Simulation summary

optB88-vdW//r2SCAN+rVV10 run on bare (0001) face of ruthenium, reaction Ru(cymene)(chd) → Ru(cymene)* + chd* (Ru(cymene)(chd) = (1,3-cyclohexadiene)(p-cymene)ruthenium), 1.01 nm² surface unit cell (remark: r2SCAN+rVV10 missed its lab check on barriers; a higher saddle may lie on the way; crowded by its periodic images) finished: transition-state energy referenced to the reactants at infinite separation = -2.06 eV, greatest barrier out of a local minimum on the reaction path = 0.57 eV
HSE06-D3(BJ)//r2SCAN+rVV10 run on amorphous SiO2 surface with an OH density of 4.1 nm⁻², reaction O-H* + MoCl5 → O-MoCl4* + HCl at a full inhibitor layer of butyltrihydroxysilane (bound by Si(nBu)(OH)3 + H* → SiC4H11O2* + H2O; 2.8 per nm²), less one molecule per cell,, 1.45 nm² surface unit cell (remark: not checked against measurements; one patch of a glass that a learned potential made; the slab has a lower form) finished: transition-state energy referenced to the reactants at infinite separation = -0.27 eV, activation barrier from the adsorbed state = 1.18 eV, shift of the transition-state energy by the inhibitor, inhibited less uninhibited surface, each at its best site = 0.24 eV, final-state energy with products adsorbed, relative to reactants at infinite separation = -0.51 eV, ΔE, separated reactants → separated products = -0.07 eV
rev-vdW-DF2//r2SCAN+rVV10 run on amorphous Si3N4 with 4.3 NH2 and 4.3 NH per nm², reaction Ru(tmm)(CO)3 → Ru(tmm)(CO)2* + CO (Ru(tmm)(CO)3 = tricarbonyl(trimethylenemethane)ruthenium) at a full inhibitor layer of pivalic acid (bound by tBuCOOH + NH2* → C5H9O2* + NH3; 3.4 per nm²), less one molecule per cell,, 1.16 nm² cell (remark: not checked against measurements; an unconfirmed saddle; its edge-sharing tetrahedra may be unusually reactive; one patch of a glass that a learned potential made; the slab has a lower form) finished: transition-state energy referenced to the reactants at infinite separation = 2.27 eV, activation barrier from the adsorbed state = 2.91 eV, shift of the transition-state energy by the inhibitor, inhibited less uninhibited surface, each at its best site = 1.29 eV
rev-vdW-DF2//r2SCAN+rVV10 run on bare (110) face of tungsten, reaction [C6H13S]* + MoCl5 → Cl* + [C6H13S]MoCl4 at a full inhibitor layer of hexanethiol (bound by HexSH → C6H13S* + ½ H2; 6.1 per nm²), 1.48 nm² surface unit cell (remark: not checked against measurements; the top may be a constrained point on the way into the layer) finished: transition-state energy referenced to the reactants at infinite separation = 3.06 eV
rev-vdW-DF2//r2SCAN+rVV10 run on amorphous WO3 with 4.1 × 10¹⁴ OH/cm² (model of W native oxide), reaction C4H9S* + H2 → BuSH + H* at a full inhibitor layer of butanethiol (bound by BuSH + OH* → C4H9S* + H2O; 4.1 per nm²), 1.46 nm² surface unit cell (remark: r2SCAN+rVV10 missed its lab check on layers' densities and losses; one patch of a glass that a learned potential made) finished: transition-state energy referenced to the reactants at infinite separation = 1.41 eV, greatest barrier out of a local minimum on the reaction path = 1.39 eV, final-state energy with products adsorbed, relative to reactants at infinite separation = 0.79 eV, ΔE, separated reactants → separated products = 1.28 eV, reaction energy for desorption of the gaseous product = 0.49 eV
optB88-vdW//r2SCAN+rVV10 run on amorphous HfO2 surface with an OH density of 6.7 nm⁻², reaction Ru(tmm)(CO)3 → Ru(tmm)(CO)2* + CO (Ru(tmm)(CO)3 = tricarbonyl(trimethylenemethane)ruthenium) at a full inhibitor layer of acetylacetone (enol) (bound by Hacac + OH* → C5H7O2* + H2O; 3.3 per nm²), less one molecule per cell,, 1.19 nm² surface unit cell (remark: not checked against measurements; from a constrained structure, not a true saddle; one patch of a glass that a learned potential made) finished: transition-state energy referenced to the reactants at infinite separation = 1.58 eV, activation barrier from the adsorbed state = 2.24 eV, shift of the transition-state energy by the inhibitor, inhibited less uninhibited surface, each at its best site = 1.00 eV
r2SCAN on r2SCAN+rVV10 geometries run on vitreous Si2N2O, reaction Si-O + H2 → Si-H + H-O of one molecule with one Si-O bond, min. found across such bonds (remark: barely checked against measurements; a learned potential made the glass; probably about 0.2 eV too low, to judge by coupled cluster on molecules; the attacked bond doesn't fully break) finished: saddle-point energy (isolated molecule + pristine glass taken as zero) = 1.70 eV
ωB97M-V//r2SCAN+rVV10 run on amorphous Al2O3 surface with an OH density of 7.2 nm⁻², reaction O-H* + Hf(NMe2)4 → O-Hf(NMe2)3* + HNMe2 (Hf(NMe2)4 = tetrakis(dimethylamido)hafnium) at a full inhibitor layer of ethanol (bound by EtOH + OH* → C2H5O* + H2O; 5.4 per nm²), less one molecule per cell,, 1.11 nm² surface unit cell (remark: not checked against measurements; from a constrained structure, not a true saddle; one patch of a glass that a learned potential made; the slab has a lower form) finished: transition-state energy referenced to the reactants at infinite separation = 0.47 eV, activation barrier from the adsorbed state = 1.47 eV
rev-vdW-DF2//r2SCAN+rVV10 run on bare (111) face of copper, reaction MoCl5 → MoCl4* + Cl* at a full inhibitor layer of butylphosphonic acid (bound by BuPO3H2 → PC4H10O3* + ½ H2; 5.4 per nm²), less one molecule per cell,, 1.48 nm² surface unit cell (remark: not checked against measurements; from a constrained structure, not a true saddle; the inhibitors move aside, over an unknown barrier; the reference layer relaxed to a lower form; the top may be a constrained point on the way into the layer) finished: transition-state energy referenced to the reactants at infinite separation = 0.48 eV, shift of the transition-state energy by the inhibitor, inhibited less uninhibited surface, each at its best site = 2.87 eV
optB88-vdW//r2SCAN+rVV10 run on bare (110) face of molybdenum, reaction MoO2Cl2 → MoO2Cl* + Cl* at a full inhibitor layer of ethanol (bound by EtOH → C2H5O* + ½ H2; 5.9 per nm²), less one molecule per cell,, 1.54 nm² surface unit cell (remark: not checked against measurements; an unconfirmed saddle; the reference layer relaxed to a lower form) finished: transition-state energy referenced to the reactants at infinite separation = -3.85 eV, activation barrier from the adsorbed state = 0.01 eV
rev-vdW-DF2//r2SCAN+rVV10 run on amorphous TiO2 surface with an OH density of 4.1 nm⁻², reaction O-H* + Ru(tmm)(CO)3 → O-Ru(CO)3(tmm·H)* (Ru(tmm)(CO)3 = tricarbonyl(trimethylenemethane)ruthenium) at a full inhibitor layer of aniline (bound by aniline + OH* → C6H6N* + H2O; 2.7 per nm²), less one molecule per cell,, 1.46 nm² surface unit cell (remark: not checked against measurements; an unconfirmed saddle; one patch of a glass that a learned potential made) finished: transition-state energy referenced to the reactants at infinite separation = 0.47 eV, activation barrier from the adsorbed state = 1.11 eV, shift of the transition-state energy by the inhibitor, inhibited less uninhibited surface, each at its best site = 0.11 eV
rev-vdW-DF2//r2SCAN+rVV10 run on amorphous Ta2O5 surface with an OH density of 4.7 nm⁻², reaction [C6H5N]H* + Hf(NMe2)4 → [C6H5N]Hf(NMe2)3* + HNMe2 (Hf(NMe2)4 = tetrakis(dimethylamido)hafnium) at a full inhibitor layer of aniline (bound by aniline + OH* → C6H6N* + H2O; 3.9 per nm²), less one molecule per cell,, 1.27 nm² surface unit cell (remark: not checked against measurements; from a constrained structure, not a true saddle; one patch of a glass that a learned potential made; the slab has a lower form; the true top may be higher) finished: transition-state energy referenced to the reactants at infinite separation = -0.01 eV, activation barrier from the adsorbed state = 0.66 eV
r2SCAN+rVV10 run on clean TiN(100) surface, reaction [C4H7O]* + MoCl5 → Cl* + [C4H7O]MoCl4* at a full inhibitor layer of butanal (bound by butanal → C4H7O* + ½ H2; 5.6 per nm²), 1.78 nm² surface unit cell (remark: not checked against measurements; the top may be a constrained point on the way into the layer) finished: transition-state energy referenced to the reactants at infinite separation = 0.05 eV
r2SCAN+rVV10 run on Si32P4O74 model of phosphosilicate glass with one phosphorus atom per eight silicon atoms, reaction Si-O + NH3 → Si-NH2 + H-O of one molecule with one Si-O bond, for a single site chosen for its low-energy transition state, bond length 1.65 Å, the Si under attack bound to 4 O and the departing O to 1 P and 1 Si at 153° to that bond (remark: barely checked against measurements; the glass is a bond-switching model; probably about 0.2 eV too low, to judge by coupled cluster on molecules; the highest of 2 saddles) finished: saddle-point energy (isolated molecule + pristine glass taken as zero) = 0.43 eV, activation energy relative to the molecule's lowest-energy state next to the bond = 1.04 eV
r2SCAN on r2SCAN+rVV10 geometries run on amorphous silicon oxycarbide with 9% C and no H (modelled as Si42C10O64), reaction Si-C + H2O → Si-OH + H-C of one molecule with one Si-C bond, mean over 3 typical bonds (remark: barely checked against measurements; the glass is a bond-switching model; probably about 0.2 eV too low, to judge by coupled cluster on molecules) finished: saddle-point energy (isolated molecule + pristine glass taken as zero) = 2.58 eV, activation energy relative to the molecule's lowest-energy state next to the bond = 2.41 eV